DFT results

Task: estimate the r2SCAN+rVV10 result for AuBiTe₂ (Pnma).
Answer: E_form -0.06 eV atom⁻¹

Q: What does r2SCAN+rVV10 give for a chemically disordered alloy of Cu₂CdSnTeS₃ (I4̄2m)?
A: The E_form is -0.43 eV atom⁻¹.

Q: What does r2SCAN+rVV10 give for a chemically disordered alloy of CuGaSe₀.₇₅Te₁.₂₅ (I4̄2d)?
A: The E_form is -0.39 eV atom⁻¹.

Task: estimate the r²SCAN result for Na2Se3 (Pnma).
Answer: E_form -0.81 eV atom⁻¹

Q: What does r2SCAN+rVV10 give for a chemically disordered alloy of Cu₂CdSnTe₃.₆Se₀.₄ (I4̄2m)?
A: The E_form is -0.26 eV atom⁻¹.

Q: What does r²SCAN give for a chemically disordered alloy of Hf₀.₅Ta₀.₅B₂ (P6/mmm)?
A: The E_form is -0.88 eV atom⁻¹.

Q: What does r2SCAN+U give for a random alloy of In2V0.5Ti0.5O5 (Pnma)?
A: The E_form is -2.29 eV atom⁻¹.

Q: What does r²SCAN give for a chemically disordered alloy of Mg₀.₇₅Ti₀.₂₅B₂ (P6/mmm)?
A: The E_form is -0.38 eV atom⁻¹.

Task: estimate the r2SCAN+U result for hexagonal ScMnO₃.
Answer: E_form -3.00 eV atom⁻¹

Q: What does r²SCAN give for GaP?
A: The E_form is -0.53 eV atom⁻¹.
Measurements on it find a formation enthalpy of -102 kJ/mol (cubic).

Q: What does r²SCAN give for V₄SiC₂ (Cmcm)?
A: The E_form is -0.61 eV atom⁻¹.

Q: What does r2SCAN+rVV10 give for Ho6CoTe2 (P-62m)?
A: The E_form is -0.75 eV atom⁻¹.

Q: What does r2SCAN+rVV10 give for TiBi (P4/nmm)?
A: The E_form is -0.23 eV atom⁻¹.

Q: What does r²SCAN give for Zn₁₆Ca₆N (Im3̄m)?
A: The E_form is -0.34 eV atom⁻¹.

Q: What does r²SCAN give for a chemically disordered alloy of Hf₀.₂₅Sc₀.₇₅CoGe (Pnma)?
A: The E_form is -0.67 eV atom⁻¹.

Q: What does r2SCAN+U give for Ta₂CrO₆ (P4₂/mnm)?
A: The E_form is -2.91 eV atom⁻¹.

Task: estimate the r²SCAN result for Hg₂LiPS₄ (Pmn2₁).
Answer: E_form -0.47 eV atom⁻¹

Q: What does r²SCAN give for a chemically disordered alloy of AlSb₀.₀₆₇N₀.₉₃₃ (P6₃mc)?
A: The E_form is -1.34 eV atom⁻¹.

Q: What does r²SCAN give for a chemically disordered alloy of ZnTe₀.₀₂₂O₀.₉₇₈ (F4̄3m)?
A: The E_form is -1.58 eV atom⁻¹.

Q: What does r2SCAN+rVV10 give for a chemically disordered alloy of Ru₀.₅V₁.₅O₅ (Pmmn)?
A: The E_form is -2.06 eV atom⁻¹.

Task: estimate the r²SCAN result for ThCr2Si2-type Co₂BaAs₂ (I4/mmm).
Answer: E_form -0.63 eV atom⁻¹

Q: What does r2SCAN+rVV10 give for a chemically disordered alloy of W₀.₈₈₉Mo₀.₁₁₁Se₂ (P6₃/mmc)?
A: The E_form is -0.63 eV atom⁻¹.

Q: What does r2SCAN+rVV10 give for a chemically disordered alloy of Eu₀.₁₆₇Bi₁.₈₃₃Te₃ (R3̄m)?
A: The E_form is -0.36 eV atom⁻¹.

Q: What does r²SCAN give for YTi2Al4 (I4/mmm)?
A: The E_form is -0.48 eV atom⁻¹.